Calculations on PbCdHgZn3Se6 (Cm) with PBE (remark: doubtful: the cell and its end members may not have kept one structure) yield a mixing energy relative to PbCd2Zn3Se6 and PbHg2Zn3Se6 in the Cm structure of 3.760 meV/atom.